Calculated properties

r2SCAN gives KNdO₂ [R-3m, No. 166] a κL along the highest-κ direction at 300 K (r2SCAN, BTE) of 8.16 W/m-K.

r²SCANh gives ordered Ba₀.₈Sr₀.₂O [I4/m, No. 87] a calculated band-gap energy of 3.28 eV.

Boltzmann equation in r²SCAN+U gives CuFeO₃ [R-3, No. 148] a wave-like tunneling fraction of the lattice thermal conductivity at 300 K from the Boltzmann transport equation with r2SCAN+U of 2.00 % and a r2SCAN+U BTE mode-averaged phonon linewidth normalized by frequency at 300 K of 1.40 %.

r²SCAN+rVV10 predicts that the Y₆Ir₅(011) surface [Immm, No. 71] has a workfunction of 2.85 eV.

r²SCAN+rVV10 gives GaSI [Pca21] a calculated band-gap energy of 2.63 eV.

r²SCAN+rVV10 gives ordered InSb₀.₁₂₅As₀.₈₇₅ [F-43m, No. 216] an E_f of -0.33 eV per atom.

r2SCAN predicts that ScNi [Pm-3m, No. 221] has a total magnetic moment per atom of 0.00 μB per atom.

r²SCAN+U gives NiCoV4O12 [C2] a bulk elastic modulus of 67 GPa.

r2SCAN gives Hf₃ZnN [Cmcm, No. 63] an E_f of -1.00 eV per atom.

r2SCAN gives the A15 Zr₃Sn(111) surface a workfunction of 3.58 eV.

r²SCAN+rVV10 predicts that Ag₂Sn₂Te₃ [P2₁/c, No. 14] has an average volume per atom of 28.9 Å3/atom.

r2SCAN predicts that Sc₂InO [P6₃/mmc, No. 194] (temperature: 300) has a 4ph scattering rate Γ_4ph normalised by the total rate for heat-carrying modes at 300 K (BTE with r2SCAN force constants) of 10.0 % and a thermal-conductivity-weighted median phonon mean free path at 300 K from r2SCAN BTE calculations of 22.4 nm.

r2SCAN predicts that Pd4Au3 [Immm] has a rigidity modulus of 35 GPa and a Young's modulus of 99 GPa.

r2SCAN predicts that the Nb₂Ni₃Se₈(100) surface [Pbam, No. 55] (spin-unpolarized) has a specific surface energy of 0.22 J/m2.

r²SCAN+rVV10 gives the (120) surface of BaHfS3 [Pnma] a specific surface energy of 0.85 J/m2.

r²SCAN+rVV10 gives LiZrSe2 [P-3m1] a total magnetic moment per atom of 0.00 μB per atom.

r²SCAN+rVV10 gives the HfSe(11-22) surface [P-6m2, No. 187] a specific surface energy of 1.82 J/m2.

r²SCAN+rVV10 gives the Hf₂CuAl₃(12-32) surface [R-3m, No. 166] a workfunction of 4.09 eV.

full matrix elements in PBEsol, on HSE06's bands gives KSmS2 [R-3m] an electron mobility μe (full matrix elements) of 33 cm2/V·s.

r²SCAN with the coupling to phonons gives Ti₃Rh₂In₃ [P-62m, No. 189] a r2SCAN electronic specific heat coefficient γ, including any spin-orbit correction of 9.45 mJ/(mol K²).

r2SCAN gives YGe₃ [Cmcm, No. 63] a dω/dP of the highest-frequency Γ-point mode of 3.51 cm⁻¹ per GPa, a −∂ln ω/∂ln V of the highest-frequency phonon at Γ of 1.10, a dω/dP of the highest Raman-active mode of 3.51 cm⁻¹ per GPa, a γ_min for Γ-point modes with ω > 50 cm⁻¹ of 0.86 and a bulk modulus under hydrostatic pressure of 80 GPa.

r2SCAN gives Pr₂GeAs [Cmcm, No. 63] an E_f of -1.34 eV per atom.

r2SCAN gives Sc₁₁Mg₉Rh₄ [Cmmm, No. 65] a bulk elastic modulus of 63 GPa.

r2SCAN predicts that the Mn₃Rh₁₃(210) surface [Im-3m, No. 229] has a specific surface energy of 2.57 J/m2.

r²SCAN+U predicts that ZrV₂O₆ [Cm, No. 8] has a lowest Γ-point optical vibrational wavenumber of 118 cm⁻¹.

r²SCAN+U with the gap of HSE06, with independent particles predicts that SrAg2MnV2O8 [C2/c] has a film k at 193 nm of 0.93 and a film refractive index at 193 nm of 2.26.

perturbation theory (r²SCAN) predicts that Mg₂GaSbO₆ [R3, No. 146] has an AMSET input high-frequency relative permittivity of 3.7.

r2SCAN gives the Dy₂Co₅B₄(011) surface [Fmmm, No. 69] a specific surface energy of 2.36 J/m2.

derived from displacements and Berry phases for the dielectric response (r²SCAN+U) gives manganese(II) titanate-II a frequency of the softest polar mode of 183 cm⁻¹.

r2SCAN predicts that Fe₅Co₂ [R-3m, No. 166] has a median-to-maximum ratio of the plasma frequencies along the three principal axes of 1, a fraction of incident solar radiation absorbed by a flat surface of 38 %, a visible light transmittance of a film 10 nm thick of 24 %, a negative of the ratio of the real to the imaginary part of the permittivity at 633 nm of 0.09, a reflectivity R(λ = 633 nm) of 54 % and a ΔR between polarizations at 633 nm of 3 points.

r²SCAN, with independent particles predicts that Cu4HgIn [F-43m] has a film k at 365 nm of 2.73 and a film refractive index at 365 nm of 1.27.

PBEsol, with the gap widened to HSE06's predicts that Be₂GeSiP₄ [I-4, No. 82] has a high-frequency dielectric constant with the band gap corrected to the HSE06 value of 8.9 and a static dielectric constant ε0 with a scissor correction to the HSE06 gap of 10.1.